formula & symmetry & theory & remark & energy relative to the composition-weighted average of BP and BSb in their P63mc forms [meV per atom] \\
\hline
trigonal B₆Sb₅P & P31m & HSE & doubtful: it includes the strain energy of another functional's geometry & 37.41 \\